We ran r2SCAN on Rb2Ca2SbBi (space group P4mm) and found that its mean electron effective mass is 0.22 m_e.
We ran PET-OMat-S (machine-learned potential) on IrNiSn4 (space group R-3m) and found that its bulk modulus is 89 GPa.
When TaCr2Mn (space group F-43m) is calculated with r2SCAN, the density is 11.07 g/cm³, the mean distance to the nearest neighbour is 2.549 Å, the lattice constant a is 5.886 Å and the mean distance from the Ta site to its 8 nearest neighbours is 2.549 Å.
When Pb4Ge2S3Se3 (space group C2/m) is calculated with r2SCAN, the volume is 26.2 Å³/atom.